Relaxed structures from a DFT study of these cases:
- bulk wurtzite AlN; stress-free
- bulk bcc W; stress-free
- a shorted capacitor of wurtzite AlN (0001) between W(110) electrodes; 8 cation planes thick, bcc W strained to fit the film, abrupt single-domain model

They can include metastable forms, forms that only their symmetry keeps from distorting, and reference structures, such as a clean host or a free molecule. Many lattices were held, and may come from another functional. Learned potentials proposed many of the starting structures, and made any amorphous part.

A periodic stack of film and electrode (40 Al, 39 N and 30 W atoms), relaxed in r2SCAN+rVV10 with its third lattice vector free:
109
Lattice="0 5.3705 0 -7.7517 2.6853 0 4.3577 -1.0382 31.5756" pbc="T T T"
Al -4.578 2.593 0.011
Al -3.033 5.328 0
N -4.585 2.651 1.903
N -1.481 2.674 1.881
N -6.155 5.307 1.879
N -3.031 5.316 1.926
N 0.076 5.327 1.892
Al -1.485 0.867 2.428
Al -4.591 6.21 2.432
Al -6.137 3.534 2.469
Al -3.03 3.541 2.471
Al 0.067 3.54 2.457
N -1.481 0.859 4.353
N -6.135 3.538 4.371
N -3.034 3.533 4.376
N 0.068 3.54 4.365
N -4.591 6.223 4.353
Al -4.586 2.638 4.926
Al -1.481 2.642 4.926
Al -6.134 5.33 4.926
Al -3.035 5.332 4.908
Al 0.062 5.331 4.923
N -4.584 2.642 6.837
N -1.483 2.643 6.837
N -6.132 5.33 6.833
N -3.034 5.331 6.83
N 0.064 5.33 6.832
Al -1.484 0.853 7.391
Al -6.136 3.539 7.394
Al -3.034 3.54 7.387
Al 0.069 3.54 7.396
Al -4.584 6.223 7.393
N -1.486 0.852 9.313
N -6.135 3.537 9.296
N -3.033 3.542 9.311
N 0.07 3.536 9.297
N -4.58 6.222 9.314
Al -3.033 5.329 9.836
Al -4.591 2.647 9.876
Al -1.476 2.647 9.876
Al -6.139 5.321 9.881
Al 0.074 5.322 9.878
N -4.582 2.647 11.765
N -1.485 2.646 11.766
N 1.624 2.638 11.77
N 0.065 5.323 11.764
Al -1.43 0.872 12.404
Al 1.611 0.857 12.409
Al -3.034 3.489 12.406
Al 0.073 3.544 12.406
Al -4.632 6.247 12.41
N -1.484 0.843 14.244
N -3.035 3.55 14.247
N 1.607 0.852 14.269
N 0.075 3.537 14.264
N -4.569 6.225 14.253
Al -1.476 2.641 14.904
Al 1.622 2.641 14.926
Al -4.595 2.657 14.919
Al -3.024 5.332 14.92
Al 0.068 5.317 14.94
N -1.483 2.622 16.74
N -4.603 2.663 16.765
N 1.638 2.661 16.78
N -3.016 5.325 16.764
N 0.063 5.318 16.809
Al -3.041 3.513 17.448
Al -1.479 0.849 17.512
Al 1.588 0.892 17.502
Al 0.06 3.505 17.465
Al -4.536 6.259 17.46
W 2.546 0.304 20.023
W -2.738 1.273 20.025
W -0.148 2.17 20.019
W 2.47 2.995 20.028
W -0.115 4.849 19.978
W -2.671 3.963 20.084
W 1.188 1.24 22.237
W -1.392 3.037 22.247
W 1.18 3.933 22.243
W -3.983 2.141 22.271
W -3.987 4.831 22.262
W -1.386 5.73 22.26
W 2.472 0.354 24.495
W -0.1 2.143 24.503
W 2.472 3.039 24.495
W -2.687 3.931 24.507
W -0.104 4.828 24.479
W -2.687 6.618 24.501
W 1.181 1.242 26.72
W -3.977 2.12 26.747
W -1.395 3.063 26.729
W 1.195 3.932 26.737
W -3.988 4.811 26.739
W -1.402 5.751 26.743
W -0.122 2.252 28.95
W 2.408 2.951 28.95
W -2.715 3.971 28.908
W -2.665 6.6 28.925
W 2.513 0.221 28.955
W -0.119 4.942 28.976
N -1.782 2.442 30.88
N -3.287 5.218 30.915
N 1.302 2.516 30.952
N 2.844 -0.145 31.128
N -0.216 5.144 31.137
Al 2.875 1.636 31.528
Al -1.761 4.268 31.536
Al -3.352 6.997 31.566
